Simulation summary

With transition-state theory on r²SCAN+rVV10, we obtain for the reaction [C2H5S]* + MoCl5 → Cl* + [C2H5S]MoCl4 at a full inhibitor layer of ethanethiol (bound by EtSH → C2H5S* + ½ H2; 6.1 per nm²) on bare W(110) (1.48 nm² cell, gas at 10 Pa) (remark: not checked against measurements; each molecule is taken to wait as the bound ion; with estimated vibrations) a log10 of the backward rate constant (s⁻¹) at 400 °C of 11.2, an Arrhenius activation energy for desorption of the gaseous product at 400 °C of 1.40 eV, a log10(A_des / s⁻¹) for the gaseous product at 400 °C of 20.3, a base-10 logarithm of the product desorption rate constant in s⁻¹ at 400 °C of 9.8 and a log10 of the reaction probability per surface collision at 400 °C of -6.5.